compound  space group  system  functional  remark  result
ordered Hf$_{0.5}$Zr$_{0.5}$Al$_{3}$  P4/mmm, No. 123  spin-orbit: if heavy  the bands' velocities (r2SCAN, with PBEsol's spin-orbit correction)  -  plasma energy ħω_p calculated with r2SCAN, including any SOC shift 4.74 eV
HfTiN2  P63/mmc  (10-12) surface  r2SCAN  -  γ$_{surf}$ 2.00 J/m^2
CuIr$_{3}$Y$_{2}$  P6$_{3}$/mmc, No. 194  -  r2SCAN  -  calculated density 12.97 g/cm³; E$_{hull}$ (compound itself excluded from the hull) 62 meV per atom; E$_{coh}$ 6.26 eV per atom; total DOS at the Fermi energy 0.82 per eV per atom
InAlP2  Pna21  -  HSEsol  without LO-TO splitting  highest-frequency Γ mode without LO–TO splitting 445 1/cm
brownmillerite-type In$_{2}$Sr$_{2}$O$_{5}$  -  -  r2SCAN  -  G 46 GPa; Young's modulus 121 GPa
ordered Cs$_{0.5}$Rb$_{0.5}$Al$_{3}$GeSb$_{2}$  Pm, No. 6  -  Slack's formula on r2SCAN's elastic constants  -  κ$_{L}$ (Slack, 300 K) 1.6 W m⁻¹ K⁻¹
InPb4Bi  Amm2  -  r2SCAN  -  incompressibility 41 GPa
ordered Sr$_{0.25}$Ca$_{0.75}$SnO$_{3}$  Pm, No. 6  -  r2SCAN  -  incompressibility 165 GPa